Calculated properties

Task: estimate the DFT-PBEsol result for a 5-atom Ti cluster on monolayer WS2 (lowest form found, unreacted with the surface) (remark: the same calculation in r2SCAN+rVV10 missed its lab check; rests on an intact structure that is metastable against reacting with the surface).
Answer: binding energy per atom against isolated adatoms (positive if bound) 1.70 eV, energy to detach one atom as an isolated adatom 2.20 eV, energy per atom relative to the bulk metal 1.62 eV, binding energy per atom against free atoms (positive if bound) 4.20 eV and energy to split into adsorbed clusters of 3 and 2 atoms 1.70 eV

Task: estimate the DFT-PBEsol result for Ir_2/TiC(100) (clean surface) (lowest form found, unreacted with the surface) (remark: the same calculation in r2SCAN+rVV10 missed its lab check).
Answer: binding energy per atom against isolated adatoms (positive if bound) 0.52 eV, energy to detach one atom as an isolated adatom 1.05 eV, energy per atom relative to the bulk metal 1.91 eV and binding energy per atom against free atoms (positive if bound) 6.47 eV

Task: estimate the HSE06+D3(BJ)//r2SCAN+rVV10 result for a 6-atom Mo cluster on the β-Si$_{3}$N$_{4}$(10$\bar{1}$0) surface with NH$_{2}$ and NH groups at 4.5 and 4.5 per nm², respectively (lowest form found, unreacted with the surface) (remark: the same calculation in r2SCAN+rVV10 missed its lab check; may include a change of the surface itself; rests on an intact structure that is metastable against reacting with the surface).
Answer: binding energy per atom against isolated adatoms (positive if bound) 2.35 eV and energy to split into adsorbed clusters of 4 and 2 atoms 3.88 eV

Q: What does rev-vdW-DF2 give for Ru_n (n = 4) on an α-cristobalite SiO$_{2}$(101) slab carrying 4.9 surface NH$_{2}$ groups/nm² (lowest form found, unreacted with the surface) (remark: the same calculation in r2SCAN+rVV10 missed its lab check; may include a change of the surface itself; an atom lies within the surface; includes the cost of raising sunken adatoms to the surface; the surface is metastable, as it has a lower form; the flat form isn't level)?
A: The binding energy per atom against isolated adatoms (positive if bound) is 1.35 eV.

Q: What does r2SCAN+rVV10 give for a 3-atom Au cluster on Ir(111) (lowest form found, unreacted with the surface) (remark: this method missed its lab check)?
A: The binding energy per atom against isolated adatoms (positive if bound) is 0.14 eV, the energy to detach one atom as an isolated adatom is 0.25 eV, the energy per atom relative to the bulk metal is 0.23 eV and the binding energy per atom against free atoms (positive if bound) is 3.59 eV.

Q: What does r2SCAN+rVV10 give for Au_4 cluster on monolayer WSe$_{2}$ (lowest form found, unreacted with the surface) (remark: this method missed its lab check)?
A: The binding energy per atom against isolated adatoms (positive if bound) is 1.32 eV, the energy to detach one atom as an isolated adatom is 2.14 eV, the energy per atom relative to the bulk metal is 1.55 eV, the binding energy per atom against free atoms (positive if bound) is 2.27 eV and the energy to split into adsorbed clusters of 2 and 2 atoms is 1.33 eV.

Task: estimate the rev-vdW-DF2 result for a 5-atom ruthenium cluster supported on monolayer SnS$_{2}$ in the 1T phase (lowest form found, unreacted with the surface) (remark: the same calculation in r2SCAN+rVV10 missed its lab check; a much lower form may have been missed; rests on an intact structure that is metastable against reacting with the surface; a cluster reacted with the surface in this method; the flat form isn't level).
Answer: binding energy per atom against isolated adatoms (positive if bound) -0.30 eV, energy to detach one atom as an isolated adatom -1.80 eV, energy per atom relative to the bulk metal 1.80 eV, binding energy per atom against free atoms (positive if bound) 5.36 eV and energy to split into adsorbed clusters of 3 and 2 atoms 2.74 eV

Task: estimate the r2SCAN+rVV10 result for Cu_5/graphene (lowest form found, unreacted with the surface) (remark: this method missed its lab check).
Answer: binding energy per atom against isolated adatoms (positive if bound) 1.53 eV, energy to detach one atom as an isolated adatom 2.08 eV, energy per atom relative to the bulk metal 1.98 eV, binding energy per atom against free atoms (positive if bound) 2.16 eV and energy to split into adsorbed clusters of 3 and 2 atoms 1.89 eV

Task: estimate the RPBE result for 6-atom ruthenium cluster on the (0001) surface of titanium (lowest form found, unreacted with the surface) (remark: the same calculation in r2SCAN+rVV10 missed its lab check; the slab's magnetism may be an artefact).
Answer: binding energy per atom against isolated adatoms (positive if bound) -0.06 eV, energy per atom relative to the bulk metal -0.34 eV, binding energy per atom against free atoms (positive if bound) 6.31 eV, energy to split into adsorbed clusters of 4 and 2 atoms 0.01 eV and energy to split into adsorbed clusters of 3 and 3 atoms 0.03 eV

Task: estimate the r2SCAN+rVV10 result for Al_4 cluster on an h-BN monolayer (lowest form found, unreacted with the surface) (remark: this method missed its lab check).
Answer: binding energy per atom against isolated adatoms (positive if bound) 1.46 eV, energy to detach one atom as an isolated adatom 2.17 eV, energy per atom relative to the bulk metal 1.98 eV, binding energy per atom against free atoms (positive if bound) 1.76 eV and energy to split into adsorbed clusters of 2 and 2 atoms 2.72 eV

Task: estimate the rev-vdW-DF2 result for the W_3 cluster on the clean wurtzite ZnO(10$\bar{1}$0) surface (lowest form found, unreacted with the surface) (remark: the same calculation in r2SCAN+rVV10 missed its lab check; rests on an intact structure that is metastable against reacting with the surface).
Answer: binding energy per atom against isolated adatoms (positive if bound) 2.52 eV, energy to detach one atom as an isolated adatom 3.43 eV, energy per atom relative to the bulk metal 3.23 eV and binding energy per atom against free atoms (positive if bound) 5.50 eV

Q: What does r2SCAN+rVV10 give for Al3 cluster on Al(111) (lowest form found, unreacted with the surface) (remark: this method missed its lab check)?
A: The binding energy per atom against isolated adatoms (positive if bound) is 0.36 eV, the energy to detach one atom as an isolated adatom is 0.68 eV, the energy per atom relative to the bulk metal is 0.51 eV and the binding energy per atom against free atoms (positive if bound) is 3.23 eV.

Q: What does RPBE give for a 5-atom Au cluster on bare cubic TaN(100), distorted (lowest form found, unreacted with the surface) (remark: the same calculation in r2SCAN+rVV10 missed its lab check; the thin slab's layers came apart, and that gain counts as binding; a larger cell may hold a lower, longer shape; a cluster reacted with the surface in this method; a soft, vacancy-free slab, unlike the real crystal)?
A: The binding energy per atom against isolated adatoms (positive if bound) is 0.25 eV, the energy to detach one atom as an isolated adatom is 0.72 eV, the energy per atom relative to the bulk metal is -0.13 eV, the binding energy per atom against free atoms (positive if bound) is 2.59 eV and the energy to split into adsorbed clusters of 3 and 2 atoms is 0.94 eV.

Task: estimate the DFT-PBEsol result for Rh_n (n = 2) on bare rutile-phase TiO$_{2}$(110) (lowest form found, unreacted with the surface) (remark: the same calculation in r2SCAN+rVV10 missed its lab check; depends on the slab's thickness).
Answer: binding energy per atom against isolated adatoms (positive if bound) 0.82 eV, energy to detach one atom as an isolated adatom 1.65 eV, energy per atom relative to the bulk metal 2.65 eV and binding energy per atom against free atoms (positive if bound) 4.02 eV

Q: What does DFT-PBEsol give for a 2-atom Zn cluster on Ru(0001) (lowest form found, unreacted with the surface) (remark: the same calculation in r2SCAN+rVV10 missed its lab check)?
A: The binding energy per atom against isolated adatoms (positive if bound) is 0.01 eV, the energy to detach one atom as an isolated adatom is 0.01 eV, the energy per atom relative to the bulk metal is -0.40 eV and the binding energy per atom against free atoms (positive if bound) is 1.98 eV.

Task: estimate the r2SCAN+rVV10 result for Ir_6 cluster on monolayer MoTe$_{2}$ (lowest form found, unreacted with the surface) (remark: this method missed its lab check; rests on an intact structure that is metastable against reacting with the surface).
Answer: binding energy per atom against isolated adatoms (positive if bound) 1.36 eV, energy to detach one atom as an isolated adatom 1.67 eV, energy per atom relative to the bulk metal 2.78 eV, binding energy per atom against free atoms (positive if bound) 4.80 eV, energy to split into adsorbed clusters of 4 and 2 atoms 3.08 eV and energy to split into adsorbed clusters of 3 and 3 atoms 3.07 eV

Task: estimate the HSE06+D3(BJ)//r2SCAN+rVV10 result for Ni_6 cluster on monolayer MoS$_{2}$ (lowest form found, unreacted with the surface) (remark: the same calculation in r2SCAN+rVV10 missed its lab check; the program warned about an electronic state).
Answer: binding energy per atom against isolated adatoms (positive if bound) 0.12 eV

Q: What does r2SCAN+rVV10 give for Rh_2/AlN(10$\bar{1}$0) (clean surface) (lowest form found, unreacted with the surface) (remark: this method missed its lab check)?
A: The binding energy per atom against isolated adatoms (positive if bound) is 0.50 eV, the energy to detach one atom as an isolated adatom is 1.00 eV, the energy per atom relative to the bulk metal is 1.92 eV and the binding energy per atom against free atoms (positive if bound) is 3.87 eV.

Q: What does rev-vdW-DF2 give for a 4-atom In cluster on the bare α-Al$_{2}$O$_{3}$(0001) surface (lowest form found, unreacted with the surface) (remark: the same calculation in r2SCAN+rVV10 missed its lab check; the flat form isn't level)?
A: The binding energy per atom against isolated adatoms (positive if bound) is 0.45 eV, the energy to detach one atom as an isolated adatom is 1.00 eV, the binding energy per atom against free atoms (positive if bound) is 2.03 eV and the energy to split into adsorbed clusters of 2 and 2 atoms is 0.37 eV.

Task: estimate the RPBE result for a 3-atom Mo cluster on bare tetragonal W2N(001), of the β-Mo2N type (lowest form found, unreacted with the surface) (remark: the same calculation in r2SCAN+rVV10 missed its lab check; rests on an intact structure that is metastable against reacting with the surface; the surface is metastable, as it has a lower form).
Answer: binding energy per atom against isolated adatoms (positive if bound) 0.46 eV, energy to detach one atom as an isolated adatom 0.93 eV, energy per atom relative to the bulk metal 1.37 eV and binding energy per atom against free atoms (positive if bound) 4.28 eV

Task: estimate the DFT-PBEsol result for Ti_4/GaN(10$\bar{1}$0) (clean surface) (lowest form found, unreacted with the surface) (remark: the same calculation in r2SCAN+rVV10 missed its lab check; a much lower form may have been missed; rests on an intact structure that is metastable against reacting with the surface; the flat form isn't level).
Answer: binding energy per atom against isolated adatoms (positive if bound) 0.15 eV, energy to detach one atom as an isolated adatom 0.13 eV, energy per atom relative to the bulk metal 0.71 eV and binding energy per atom against free atoms (positive if bound) 5.11 eV

Task: estimate the DFT-PBEsol result for a 4-atom Ir cluster on bare WC(0001), ending in W (lowest form found, unreacted with the surface) (remark: the same calculation in r2SCAN+rVV10 missed its lab check; a larger cell may hold a lower, longer shape).
Answer: binding energy per atom against isolated adatoms (positive if bound) 0.25 eV, energy to detach one atom as an isolated adatom 0.37 eV, energy per atom relative to the bulk metal 0.02 eV, binding energy per atom against free atoms (positive if bound) 8.36 eV and energy to split into adsorbed clusters of 2 and 2 atoms 0.92 eV

Task: estimate the DFT-PBEsol result for Mo 2-atom cluster on dimerized Si(100)-(2×1) carrying a single F on every dimer atom (lowest form found, including any reaction with the surface) (remark: the same calculation in r2SCAN+rVV10 missed its lab check; an atom lies within the surface; includes the cost of raising sunken adatoms to the surface; it reacts with the surface, and a lower structure may well be missing).
Answer: binding energy per atom against isolated adatoms (positive if bound) 0.47 eV

Task: estimate the r2SCAN+rVV10 result for Ni_6/ZrN(100) (clean surface) (lowest form found, unreacted with the surface) (remark: this method missed its lab check; a much lower form may have been missed; the flat form isn't level).
Answer: binding energy per atom against isolated adatoms (positive if bound) 0.68 eV, energy to detach one atom as an isolated adatom 0.74 eV, energy per atom relative to the bulk metal 0.85 eV, binding energy per atom against free atoms (positive if bound) 4.00 eV, energy to split into adsorbed clusters of 4 and 2 atoms 1.16 eV and energy to split into adsorbed clusters of 3 and 3 atoms 1.54 eV